DFT results

[HSE06 hybrid DFT] HZO (HfZrO4) (Pc, #7), Al_Hf–W_Hf complex, polar orthorhombic phase, Hf and Zr in alternate (001) planes, charge 0, spin 1/2, about C1 symmetry, nucleus: Zr with 7 O at 2.06 to 2.27 Å, 3.39 Å from the atom with the most spin (remark: not checked against measurements): quadrupole coupling eQVzz/h of ⁹¹Zr = 35.6 MHz, field-gradient asymmetry η = 0.55
[HSE06 hybrid DFT] baddeleyite (zirconia), N_O–Y_Zr complex, charge +3, spin 1/2, on the O site with 3 Zr at a mean 2.09 Å, about C1 symmetry, nucleus: Zr with 7 O at 2.02 to 2.35 Å, 3.15 Å from the atom with the most spin: quadrupole coupling eQVzz/h of ⁹¹Zr = -38.2 MHz, field-gradient asymmetry η = 0.54, net spin on the atom (in its Voronoi cell) = 0.010 electrons, net s spin on the atom (in its PAW sphere) = 0.002 electrons, net p spin on the atom (in its PAW sphere) = 0.001 electrons, net d spin on the atom (in its PAW sphere) = 0.005 electrons